Calculated properties

formula  case  method  remark  infrared intensity (per cell, summed over both in-plane directions) [km/mol]
alpha-cristobalite SiO2 (101) surface carrying 4.9 × 10¹⁴ single silanols/cm²  band of the antisymmetric deformation of CH3 bonded to O (6 modes per cell) at the reacting site before the step O-Hf(OMe)3* + H2O → O-Hf(OH)(OMe)2* + MeOH (earlier: Hf(OMe)4 monomer binds at O-H and loses OMe as MeOH), slab model with a cell area of 1.6 nm²  DFT-PBEsol  not checked against measurements; rough, from few k-points  20